Computed values

formula	space group	method	remark	ΔH<sub>f</sub> [eV atom⁻¹]
tetragonal BaZn<sub>2</sub>Sb	P4mm	PBEsol	-	-0.21
monoclinic SnPbHgO<sub>2</sub>Cl<sub>2</sub>	Cm	MACE-MPA-0 (machine-learned potential)	-	-1.10
SrZn2F6	C2/m	SevenNet-0+D3(BJ) (machine-learned potential)	-	-2.82
tetragonal PdAuAg	I4mm	HSE06	doubtful: it includes the strain energy of another functional's geometry	-0.12
monoclinic K<sub>2</sub>Ag<sub>2</sub>ThS<sub>4</sub>	C2/m	r2SCAN+D4+SOC	-	-1.42
Ta2AgBr12	P-1	LDA	doubtful: it includes the strain energy of another functional's geometry	-1.07
Ag2Ga2Se3Te	R3m	rVV10	-	-0.05
Co5NiPt3	P31m	PET-OMat-S (machine-learned potential)	-	-0.01